Computed values

PBEsol predicts that the Mo_Hf× defect (6-fold site) in HfMoN2 [#143] (relative to the pure elements, supercell of 36 atoms) has an E_form of 3.48 eV.

PBE gives a neutral Li-on-Ag antisite in Li2AuAgCd4 [R3m] (32-atom cell, from the pure elements) an E_form of -0.70 eV.

SevenNet-0 (machine-learned potential) predicts that a neutral O vacancy (site 1 of 8) in HfTi3O8 [Cm] (36-atom cell, from the pure elements) has an E_form of 4.35 eV.

r²SCAN predicts that the Vac_Cl× defect (4-fold site) in KSn2Cl5 [#69] (relative to the pure elements, supercell of 32 atoms) (remark: doubtful: it includes the strain energy of another functional's geometry) has an E_form of 3.76 eV.

PBE predicts that the H_i× defect in Si-II (relative to the pure elements, supercell of 32 atoms) (remark: doubtful: it includes the strain energy of another functional's geometry) has an E_form of 0.91 eV.

LDA gives a neutral As vacancy (next to 4 Ga) in GaAlAs2 [R3m] (32-atom cell, from the pure elements) (remark: doubtful: it includes the strain energy of another functional's geometry) an E_form of 3.23 eV.

r²SCAN gives the Se_i× defect in Zn3SeTe2 [#156] (relative to the pure elements, supercell of 24 atoms) an E_form of 1.82 eV.

PET-OMat-S+D3(BJ) (machine-learned potential) predicts that the Vac_Sc× defect (site 1 of 2) in GaSc3O6 [#148] (relative to the pure elements, supercell of 40 atoms) has an E_form of 13.93 eV.